Simulation summary

DFT-r2SCAN gives Cu_Ir (next to 12 Ir) in Ir3Rh (space group P4/mmm) (1 in 24) a lattice constant a of 2.706 Å, a lattice constant c of 7.658 Å, a mean distance from the doped site to its 12 nearest neighbours of 2.701 Å and a change in volume per atom of -0.486 %.
DFT-r2SCAN gives Sc8Nb12Ge11As (space group Imm2) a lattice constant a of 10.82 Å, a lattice constant b of 13.65 Å and a lattice constant c of 7.782 Å.
DFT-HSE06 predicts that I_S (site 2 of 3) in NaScP2S6 (space group Fdd2) (1 in 24) has a lattice constant a of 8.283 Å, a lattice constant b of 11.52 Å, a lattice constant c of 22.04 Å and a change in volume per atom of 1.151 %.
DFT-r2SCAN gives Sc2Pd2Sn (space group P4/mbm) a lattice constant a of 7.471 Å and a lattice constant c of 3.401 Å.